At the r²SCAN level, CaHg2Cl6 (P-31m) shows a magnetization M of 0.00 μ_B/atom.